DFT results

crystal; space group; case; measured; functional; remark; result
trigonal MgZnSSe; P3m1; -; -; DFT (PBEsol); -; volume 22.5 Å³ per atom
C54-TiSi₂(010) surface; -; t_film = 4.1 Å; -; DFT (PBE); -; density of states within about 0.2 eV of the Fermi level 0.775 states/eV per atom
zinc-blende AlAs; F-43m; (110) surface, 12.2 Å film; AlAs (zincblende, F-43m): electron affinity = 3.5 eV (298 K); HSE06 hybrid DFT; -; electron affinity 4.09 eV
tetragonal ordered PbS₀.₈Te₀.₂(110) surface; I4/m; t_film = 20.1 Å; -; HSE06@PBE; -; calculated smallest direct gap 1.026 eV
NbVO5; P1; Hf substituting for Nb, 1 in 4; -; PBE+U; -; "calculated widest gap near the Fermi level 1.709 eV; calculated gap between filled and empty levels 0.000 eV"
orthorhombic TaNbW₂Se₈; Pmm2; Bi incorporated on the Se sublattice (BiSe) (site 3 of 4), 1 out of 16; -; DFT (PBE); -; density of states within about 0.4 eV of the Fermi level 0.315 states/eV per atom
CuPt-ordered In₀.₅Ga₀.₅Sb(112̄0) surface; R3m; t_film = 4.5 Å; -; PBE+D3(BJ); doubtful: it includes the strain energy of another functional's geometry; surface energy 0.47 J/m²
orthorhombic TiPdSi₂; Pmn2₁; -; -; DFT (PBE); -; density of states within about 0.2 eV of the Fermi level 0.431 states/eV per atom
YInTeSe; R3m; (11-20) surface, 4.2 Å film; -; DFT (PBEsol); -; electron affinity 3.36 eV
LaCu2Si2; I4/mmm; (100) surface, 4.1 Å film; -; r2SCAN meta-GGA; doubtful: it includes the strain energy of another functional's geometry; surface energy 1.49 J/m²
trigonal CdZn₅S₆; P3m1; -; -; PBEsol+D3(BJ); -; "calculated widest gap near the Fermi level 1.381 eV; calculated gap between filled and empty levels 1.381 eV"
rhombohedral PtAu(101̄0) surface; R3̄m; t_film = 4.1 Å; -; r2SCAN meta-GGA; -; density of states within about 0.2 eV of the Fermi level 0.895 states/eV per atom
monoclinic Al₃B₂P₅; Cm; S incorporated on the P sublattice (SP) (next to 1 Al and 3 B), 1 out of 15; -; LAK; doubtful; net spin moment of the cell 1 μB
pyrite-type ZnSe₂(110) surface; -; t_film = 4.5 Å; -; DFT (PBE); -; surface energy 0.20 J/m²
orthorhombic SrZn₄Cu; Cmmm; -; -; PET-OMAD-S (machine-learned potential); -; volume 17.2 Å³ per atom
trigonal NbW₂Mo₂C₅; P3m1; Mn incorporated on the W sublattice (MnW) (site 2 of 2), 1 out of 8; -; r²SCAN+rVV10; doubtful: it includes the strain energy of another functional's geometry; substitution energy 1.31 eV